Computed values

According to DFT (PBE), Y2Sc3AlN6 (space group C2/m) has a lattice parameter a of 5.673 Å, a lattice parameter b of 9.706 Å and a cell parameter along the c axis of 5.647 Å. At the PBE+D3(BJ) level, Cl_{Se} (site 1 of 3) in TaMoSSe3 (space group P3m1) (16.7% Cl-doped, under +1% (0001) epitaxial strain) shows a lattice parameter a of 3.354 Å, a cell parameter along the c axis of 12.46 Å, an average distance from the impurity site to the 3 nearest atoms of 2.546 Å and a lattice volume change on a per-atom basis of 0.077 %. At the DFT (PBE) level, Sn_{In} in Sc3InN4 (space group C2/m) (1 out of 6) shows a lattice parameter a of 14.05 Å, a lattice parameter b of 3.230 Å, a cell parameter along the c axis of 10.65 Å, an average distance from the impurity site to the 6 nearest atoms of 2.256 Å and a lattice volume change on a per-atom basis of -0.276 %. According to DFT (PBE), CaLa5 (space group C2/m) has a lattice parameter a of 19.59 Å, a lattice parameter b of 3.753 Å, a cell parameter along the c axis of 6.556 Å, a calculated density of 5.367 g/cm^3, an average nearest-neighbor distance of 3.703 Å and a ∠(a, c) of the conventional cell of 109.4 degrees.